DFT results

Compound	Case	Method	Remark	Relative energy with respect to the ferroelectric Pca2_1 film [meV per formula unit]
monoclinic Hf$_{0.5}$Zr$_{0.5}$O$_2$ (P21/c)	clamped to the polar phase's (011) plane at +1% biaxial strain, in its own lowest orientation, one quasi-random Hf16Zr16O64 cell	r2SCAN+rVV10	not checked against measurements	74.1
antipolar Pbca phase of Hf$_{0.5}$Zr$_{0.5}$O$_2$ with Er substituted on 6.25% of the cation sites and 1.56% of the O sites vacant for charge compensation	clamped to the polar phase's (001) plane at +2% biaxial strain, in its own lowest orientation, one quasi-random Hf15Zr15Er2O63 cell	HSE06 on r2SCAN+rVV10 geometries	not checked against measurements	-12.1
tetragonal (P42/nmc) Hf0.5Zr0.5O2 with Ti on 12.5% of the cation sites	clamped to the polar phase's (001) plane at 0% biaxial strain, in its own lowest orientation, one quasi-random Hf14Zr14Ti4O64 cell	r2SCAN+rVV10	this method missed its lab check; the tetragonal cell is distorted, and is tetragonal only on average	25.9
monoclinic P21/c Hf$_{0.5}$Zr$_{0.5}$O$_2$ co-doped with La (6.25%) and Ta (6.25%) on the cation sublattice	clamped to the polar phase's (001) plane at -2% biaxial strain, in its own lowest orientation, one quasi-random Hf14Zr14La2Ta2O64 cell	DFT (LDA)	not checked against measurements	-9.5
monoclinic (P21/c) Hf0.5Zr0.5O2 with Be on 3.12% of the cation sites and compensating vacancies on 1.56% of the O sites	clamped to the polar phase's (001) plane at +2% biaxial strain, in its own lowest orientation, one quasi-random Zr16Hf15BeO63 cell	r2SCAN+rVV10	not checked against measurements	-71.2
polar orthorhombic (Pca21) ZrO2 with Ba on 6.25% of the cation sites and compensating vacancies on 3.12% of the O sites	clamped to the polar phase's (001) plane at +2% biaxial strain, in its own lowest orientation, one quasi-random Zr30Ba2O62 cell	DFT (LDA)	not checked against measurements	-18.4
antipolar Pbca phase of ZrO$_2$ with La substituted on 6.25% of the cation sites and 1.56% of the O sites vacant for charge compensation	clamped to the polar phase's (001) plane at -2% biaxial strain, in its own lowest orientation, one quasi-random Zr30La2O63 cell	DFT (LDA)	not checked against measurements	-34.7
antipolar orthorhombic (Pbca) HfO$_2$ doped with 6.25 cat.% Sn	clamped to the polar phase's (111) plane at +2% biaxial strain, in its own lowest orientation, one quasi-random Hf30Sn2O64 cell	DFT-r2SCAN	not checked against measurements	6.4
vacancy-compensated Y-doped Pca2₁ ZrO$_2$, Y on 12.5% of cation sites and vacancies on 3.12% of O sites	clamped to the polar phase's (001) plane at +2% biaxial strain, in its own lowest orientation, one quasi-random Zr28Y4O62 cell	DFT (LDA)	not checked against measurements; a more distorted form of the stress-free polar phase is lower	-15.4
vacancy-compensated Er-doped Pca2₁ HfO$_2$, Er on 6.25% of cation sites and vacancies on 1.56% of O sites	clamped to the polar phase's (111) plane at 0% biaxial strain, in its own lowest orientation, one quasi-random Hf30Er2O63 cell	HSE06 on r2SCAN+rVV10 geometries	not checked against measurements	0.0
polar orthorhombic (Pca21) HfO2 with La on 6.25% of the cation sites and compensating vacancies on 1.56% of the O sites	clamped to the polar phase's (001) plane at -1% biaxial strain, in its own lowest orientation, one quasi-random Hf30La2O63 cell	r2SCAN+rVV10	not checked against measurements	0.0
P21/c HfO$_2$ with 6.25% of the cations replaced by Gd, charge-balanced by O vacancies at 1.56% site concentration	clamped to the polar phase's (111) plane at -1% biaxial strain, in its own lowest orientation, one quasi-random Hf30Gd2O63 cell	r2SCAN+rVV10	not checked against measurements; the monoclinic phase is strongly distorted	25.3
antipolar orthorhombic Pbca Hf$_{0.5}$Zr$_{0.5}$O$_2$ with 3.12% uncompensated O vacancies on the O sites	clamped to the polar phase's (111) plane at 0% biaxial strain, in its own lowest orientation, one quasi-random Hf16Zr16O62 cell	DFT-PBEsol	not checked against measurements	-15.8
antipolar Pbca phase of HfO$_2$ with Sc substituted on 6.25% of the cation sites and 1.56% of the O sites vacant for charge compensation	clamped to the polar phase's (111) plane at +3% biaxial strain, in its own lowest orientation, one quasi-random Hf30Sc2O63 cell	DFT-PBEsol	not checked against measurements	8.9
tetragonal (P42/nmc) phase of ZrO$_2$ doped with La on 12.5% of cation sites, with 3.12% of the O sites vacant for charge compensation	clamped to the polar phase's (111) plane at 0% biaxial strain, in its own lowest orientation, one quasi-random Zr28La4O62 cell	r2SCAN+rVV10	this method missed its lab check; the polar phase is strongly distorted	-29.6
tetragonal Hf$_{0.5}$Zr$_{0.5}$O$_2$ in P42/nmc with non-compensating O vacancies at 1.56% of the O sites	clamped to the polar phase's (111) plane at +2% biaxial strain, in its own lowest orientation, one quasi-random Hf16Zr16O63 cell	r2SCAN+rVV10	this method missed its lab check; the tetragonal cell is distorted, and is tetragonal only on average	33.0
tetragonal (P42/nmc) ZrO2 with Ga on 6.25% of the cation sites and compensating vacancies on 1.56% of the O sites	clamped to the polar phase's (111) plane at -1% biaxial strain, in its own lowest orientation, one quasi-random Zr30Ga2O63 cell	DFT-r2SCAN	the same calculation in r2SCAN+rVV10 missed its lab check; the polar phase is strongly distorted	-6.7
P21/c Hf$_{0.5}$Zr$_{0.5}$O$_2$ with 3.12% of the cations replaced by Ba, charge-balanced by O vacancies at 1.56% site concentration	clamped to the polar phase's (001) plane at +1% biaxial strain, in its own lowest orientation, one quasi-random Zr16Hf15BaO63 cell	r2SCAN+rVV10	not checked against measurements	-22.9
tetragonal (P42/nmc) HfO2 with Ti on 6.25% of the cation sites	clamped to the polar phase's (001) plane at 0% biaxial strain, in its own lowest orientation, one quasi-random Hf30Ti2O64 cell	DFT-r2SCAN	the same calculation in r2SCAN+rVV10 missed its lab check; the tetragonal cell is distorted, and is tetragonal only on average	53.5
antipolar orthorhombic (Pbca) HfO2 with Al on 6.25% of the cation sites and Ta on 6.25% of the cation sites	clamped to the polar phase's (001) plane at -2% biaxial strain, in its own lowest orientation, one quasi-random Hf28Al2Ta2O64 cell	HSE06 on r2SCAN+rVV10 geometries	not checked against measurements	-20.3
antipolar Pbca phase of HfO$_2$ with Al substituted on 12.5% of the cation sites and 3.12% of the O sites vacant for charge compensation	clamped to the polar phase's (001) plane at +2% biaxial strain, in its own lowest orientation, one quasi-random Hf28Al4O62 cell	r2SCAN+rVV10	not checked against measurements; a more distorted form of the stress-free polar phase is lower	21.2
tetragonal (P42/nmc) phase of HfO$_2$ doped with Mg on 6.25% of cation sites, with 3.12% of the O sites vacant for charge compensation	clamped to the polar phase's (111) plane at +2% biaxial strain, in its own lowest orientation, one quasi-random Hf30Mg2O62 cell	DFT-r2SCAN	the same calculation in r2SCAN+rVV10 missed its lab check; the tetragonal cell is distorted, and is tetragonal only on average	3.7
P21/c Hf$_{0.5}$Zr$_{0.5}$O$_2$ with 3.12% of the cations replaced by Zn, charge-balanced by O vacancies at 1.56% site concentration	clamped to the polar phase's (111) plane at -2% biaxial strain, in its own lowest orientation, one quasi-random Zr16Hf15ZnO63 cell	HSE06 on r2SCAN+rVV10 geometries	not checked against measurements; the monoclinic phase is strongly distorted	-18.0
monoclinic (P21/c) Hf0.5Zr0.5O2 with Ca on 6.25% of the cation sites and compensating vacancies on 3.12% of the O sites	clamped to the polar phase's (111) plane at +2% biaxial strain, in its own lowest orientation, one quasi-random Hf15Zr15Ca2O62 cell	HSE06 on r2SCAN+rVV10 geometries	not checked against measurements	-1.6
tetragonal (P42/nmc) phase of HfO$_2$ doped with Nd on 6.25% of cation sites, with 1.56% of the O sites vacant for charge compensation	clamped to the polar phase's (111) plane at -2% biaxial strain, in its own lowest orientation, one quasi-random Hf30Nd2O63 cell	DFT-PBEsol	the same calculation in r2SCAN+rVV10 missed its lab check; the tetragonal cell is distorted, and is tetragonal only on average	7.7
ZrO$_2$:N in the monoclinic P21/c phase, N on 3.12% of the anion sublattice, compensating V_O on 1.56% of sites	clamped to the polar phase's (111) plane at 0% biaxial strain, in its own lowest orientation, Zr32O61N2 cell	HSE06 on r2SCAN+rVV10 geometries	not checked against measurements; the monoclinic phase is strongly distorted	16.7
tetragonal (P42/nmc) phase of Hf$_{0.5}$Zr$_{0.5}$O$_2$ doped with Y on 12.5% of cation sites, with 3.12% of the O sites vacant for charge compensation	clamped to the polar phase's (001) plane at 0% biaxial strain, in its own lowest orientation, one quasi-random Hf14Zr14Y4O62 cell	DFT-PBEsol	the same calculation in r2SCAN+rVV10 missed its lab check; the tetragonal cell is distorted, and is tetragonal only on average	5.1
Y,Ta co-doped antipolar orthorhombic Pbca HfO$_2$ with 6.25% Y and 6.25% Ta on the cation sites	clamped to the polar phase's (001) plane at 0% biaxial strain, in its own lowest orientation, one quasi-random Hf28Y2Ta2O64 cell	DFT (LDA)	not checked against measurements	-17.2
monoclinic (P21/c) ZrO2 with Sn on 6.25% of the cation sites	clamped to the polar phase's (111) plane at +2% biaxial strain, in its own lowest orientation, one quasi-random Zr30Sn2O64 cell	r2SCAN+rVV10	not checked against measurements	-5.7
tetragonal (P42/nmc) phase of HfO$_2$ doped with Gd on 12.5% of cation sites, with 3.12% of the O sites vacant for charge compensation	clamped to the polar phase's (111) plane at 0% biaxial strain, in its own lowest orientation, one quasi-random Hf28Gd4O62 cell	DFT-r2SCAN	the same calculation in r2SCAN+rVV10 missed its lab check; the tetragonal cell is distorted, and is tetragonal only on average	-3.2
monoclinic (P21/c) Hf0.5Zr0.5O2 with La on 12.5% of the cation sites and compensating vacancies on 3.12% of the O sites	clamped to the polar phase's (001) plane at 0% biaxial strain, in its own lowest orientation, one quasi-random Hf14Zr14La4O62 cell	HSE06 on r2SCAN+rVV10 geometries	not checked against measurements	-15.2
vacancy-compensated Nd-doped Pca2₁ ZrO$_2$, Nd on 6.25% of cation sites and vacancies on 1.56% of O sites	clamped to the polar phase's (001) plane at -2% biaxial strain, in its own lowest orientation, one quasi-random Zr30Nd2O63 cell	DFT-PBEsol	not checked against measurements	-22.4